Ru adatom on a free-standing 1H-WS2 monolayer with a V_S2 column vacancy (top and bottom S of the same column missing) / HSE06+rVV10 on r2SCAN+rVV10 geometries (remark: the same calculation in r2SCAN+rVV10 missed its lab check; the saddle is unconfirmed) / energy relative to the free atom (at the transition state for passing through): -0.86 eV / energy relative to an adatom on the pristine sheet (at the transition state for passing through): 1.36 eV
one Cu atom on free-standing monolayer 1H-WSe2 with one Se vacancy in the upper face / RPBE on r2SCAN+rVV10 geometries (remark: the same calculation in r2SCAN+rVV10 missed its lab check; the path crosses beside the opening) / energy relative to the free atom (at the transition state for passing through): 1.69 eV / energy relative to an adatom on the pristine sheet (at the transition state for passing through): 2.13 eV
lone Ir atom on a free-standing graphene membrane with a divacancy, 4 of its perimeter carbon atoms being replaced by O / r2SCAN+rVV10 (remark: this method missed its lab check) / energy relative to the free atom (at the transition state for passing through): -0.89 eV / energy relative to bulk Ir (at the transition state for passing through): 6.70 eV / energy relative to an adatom on the pristine sheet (at the transition state for passing through): 0.30 eV
In single atom + V_S(top) + V_S(bottom), nearest pair, in free-standing 1T-TiS2 monolayer / rev-vdW-DF2 on r2SCAN+rVV10 geometries (remark: the same calculation in r2SCAN+rVV10 missed its lab check; includes a lasting relaxation of the sheet; the empty opening is metastable) / energy relative to the free atom (at the transition state for passing through): -1.15 eV / energy relative to an adatom on the pristine sheet (at the transition state for passing through): 1.75 eV
individual Hf atom on a free-standing 1H-MoS2 membrane with a hole of one Mo atom and the six S atoms bonded to it / r2SCAN+rVV10 (remark: this method missed its lab check; may not be converged; the empty opening is metastable) / energy relative to the free atom (at the transition state for passing through): -8.67 eV / energy relative to bulk Hf (at the transition state for passing through): -1.99 eV / energy relative to an adatom on the pristine sheet (at the transition state for passing through): -5.87 eV
Nb (single atom) / free-standing pristine 1L 1H-MoS2 / HSE06+rVV10 on r2SCAN+rVV10 geometries (remark: the same calculation in r2SCAN+rVV10 missed its lab check) / energy relative to the free atom (at the transition state for passing through): -1.08 eV
In adatom on a free-standing 1H-WSe2 monolayer with a V_Se2 column vacancy (top and bottom Se of the same column missing) / r2SCAN+rVV10 (remark: this method missed its lab check; the saddle is unconfirmed) / energy relative to the free atom (at the transition state for passing through): 0.97 eV / energy relative to bulk In (at the transition state for passing through): 3.61 eV / energy relative to an adatom on the pristine sheet (at the transition state for passing through): 1.79 eV
pristine free-standing h-BN monolayer with one O atom on its surface / RPBE-D3(0) on r2SCAN+rVV10 geometries (remark: r2SCAN+rVV10 missed the one such barrier measured; bonds of the sheet break open; partly strain, at r2SCAN+rVV10's lattice constant) / energy relative to the free atom (at the transition state for passing through): 1.99 eV / energy relative to ½ O2 (at the transition state for passing through): 4.87 eV
single Sb atom on a freestanding h-BN sheet, one layer thick, with one B atom removed / HSE06+rVV10 on r2SCAN+rVV10 geometries (remark: the same calculation in r2SCAN+rVV10 missed its lab check; the top is a crossing of two electronic states) / energy relative to the free atom (at the transition state for passing through): -2.08 eV / energy relative to an adatom on the pristine sheet (at the transition state for passing through): -1.90 eV
one Ir atom on suspended single-layer 1H-MoS2 with one O substituting for S on the upper side / rev-vdW-DF2 on r2SCAN+rVV10 geometries (remark: the same calculation in r2SCAN+rVV10 missed its lab check) / energy relative to the free atom (at the transition state for passing through): -0.62 eV / energy relative to an adatom on the pristine sheet (at the transition state for passing through): 2.83 eV
single bromine atom on a suspended graphene membrane with one carbon atom missing / RPBE-D3(0) on r2SCAN+rVV10 geometries (remark: r2SCAN+rVV10 missed the one such barrier measured; partly strain, at r2SCAN+rVV10's lattice constant) / energy relative to the free atom (at the transition state for passing through): 3.43 eV / energy relative to ½ Br2 (at the transition state for passing through): 4.54 eV
lone Sb atom on a substrate-free pristine hexagonal bilayer SiO2 membrane / r2SCAN+rVV10 (remark: this method missed its lab check; the top is a crossing of two electronic states) / energy relative to the free atom (at the transition state for passing through): 2.55 eV / energy relative to bulk Sb (at the transition state for passing through): 5.34 eV
one Mn atom on free-standing monolayer 1T-ZrS2 with one S vacancy in the upper face / RPBE on r2SCAN+rVV10 geometries (remark: the same calculation in r2SCAN+rVV10 missed its lab check) / energy relative to the free atom (at the transition state for passing through): -0.51 eV / energy relative to an adatom on the pristine sheet (at the transition state for passing through): 1.98 eV
one tungsten atom on free-standing graphene with a six-atom hole (one ring) whose 6 rim atoms each carry one hydrogen atom / HSE06+rVV10 on r2SCAN+rVV10 geometries (remark: the same calculation in r2SCAN+rVV10 missed its lab check) / energy relative to the free atom (at the transition state for passing through): -0.51 eV / energy relative to an adatom on the pristine sheet (at the transition state for passing through): 0.04 eV
one Ta atom on free-standing monolayer GaS with one S vacancy in the upper face / RPBE on r2SCAN+rVV10 geometries (remark: the same calculation in r2SCAN+rVV10 missed its lab check; the top is a crossing of two electronic states) / energy relative to the free atom (at the transition state for passing through): -1.64 eV / energy relative to an adatom on the pristine sheet (at the transition state for passing through): 0.73 eV
one Li adatom on free-standing monolayer 1H-MoS2 with two S vacancies, one per face at the closest possible separation, under 2% biaxial tensile strain / HSE06+rVV10 on r2SCAN+rVV10 geometries (remark: the same calculation in r2SCAN+rVV10 missed its lab check; the path crosses beside the opening) / energy relative to the free atom (at the transition state for passing through): 1.06 eV / energy relative to an adatom on the pristine sheet (at the transition state for passing through): 3.35 eV